{"compound": "monoclinic P21/c HfO2 with 12.5% cation-site Tm doping and 3.12% of O sites vacant for charge compensation", "system": "zero pressure, one Hf28Tm4O62 SQS", "method": "r2SCAN+rVV10", "mean Born effective charge of Tm [e]": 3.85, "mean Born effective charge of Hf [e]": 5.07, "mean Born effective charge of O [e]": -2.54}